## Tb-doped monoclinic Hf$_{0.5}$Zr$_{0.5}$O$_{2}$ (P21/c) with Tb on 6.25% of cation sites and charge-compensating vacancies on 1.56% of O sites, 0 GPa, Hf$_{15}$Zr$_{15}$Tb$_{2}$O$_{63}$ quasirandom supercell, single configuration
r2SCAN+rVV10 results
remark: not checked against measurements
mean optical dielectric constant: 4.65

## CdTe (F-43m) with In on 1.56% of the Cd sites (2.3×10²⁰ cm⁻³), periodic array of neutral dopants, at the undoped r2SCAN+rVV10 lattice
r²SCAN results
remark: the same calculation in HSE06 missed its lab check
spin–orbit coupling (SOC) correction to the optical mass for rigid-band filling of the pure host to the same electron density: 1 %

## monoclinic HfO$_{2}$ in P2$_{1}$/c, Al–S complex ($\mathrm{Al_{Hf}}$–$\mathrm{S_{O}}$), charge -1, on the O site with 4 Hf at 2.14 to 2.25 Å, atom: Al with 4 O at 1.80 to 1.99 Å and 1 S at 2.24 Å, part of the defect
HSE06 ΔSCF on r2SCAN geometries results
remark: such values missed their lab check, which had only other elements
Al 2p core-level binding energy shift relative to substitutional Al on the Hf site in charge state -1: -0.77 eV

## the reaction CHC(O)O* → CC(O)O* + H* on Rh(100)
harmonic transition-state theory on RPBE//rev-vdW-DF2 results
log10 k$_{fwd}$ (s⁻¹) at 200 °C: 7.7
log10 k$_{fwd}$ (s⁻¹) at 300 °C: 8.7
log10 k$_{fwd}$ (s⁻¹) at 400 °C: 9.4
log10 of the reverse rate coefficient in s⁻¹ per surface site at 300 °C, for unit coverages of the reacting species: 6.8

## gaseous SnF4(AsH3), name: (arsine)tetrafluorotin
binary-encounter-Bethe (BEB) theory on Hartree-Fock orbitals with an ωB97M-V threshold results
remark: this method missed its lab check
σ$_{max}$ (total electron-impact ionization): 10.4 Å²

## lanthanum- and hydrogen-doped tetragonal HfO$_{2}$ (space group P42/nmc) with La on 6.25% of the cation sites and H on 3.12% of the anion sites, 0 GPa, Hf$_{30}$La$_{2}$O$_{62}$H$_{2}$ quasirandom supercell, single configuration
PBEsol results
remark: not checked against measurements; the tetragonal cell is distorted, and is tetragonal only on average
shortest pseudocubic lattice parameter: 5.091 angstrom
intermediate pseudocubic lattice parameter: 5.126 angstrom
largest pseudocubic lattice parameter: 5.144 angstrom

## rutile TiO$_{2}$ with 1 Bi_Ti and 1 H_i per 16-f.u. cell, minimum-energy configuration among those examined, no residual stress, sp. gr. P1, rutile parent-cell axes (a ≤ b)
r2SCAN+rVV10 results
remark: not checked against measurements; the rutile cell can't hold a distortion that may lower it; functionals disagree on how polar it is; undoped rutile TiO2 comes out much too soft; includes local shifts around the defects
average polar displacement of Ti along a: 0.021 angstrom
average b-axis polar displacement of titanium atoms: 0.017 angstrom
avg. Ti polar shift ∥ c: 0.019 angstrom

## vitreous GeSe, reaction Ge-Se + HF → Ge-F + H-Se of one molecule with one Ge-Se bond, one site chosen for a low-lying TS, d(Ge–Se) = 2.55 Å, ∠Ge–Se–Ge = 107°, 2 Se on the attacked Ge, 2 Ge on the leaving Se
transition-state theory on r2SCAN+rVV10 results
remark: not checked against measurements; a learned potential made the glass; the attacked bond doesn't fully break; no tunnelling or back reaction
decadic logarithm of the kinetic prefactor in s⁻¹ with the zero-point vibrational term at 900 °C: 13.2